First-principles data

SevenNet-l3i5 (machine-learned potential) run on MgZrPd2 (P4/mmm) finished: formation energy = -0.6 eV/atom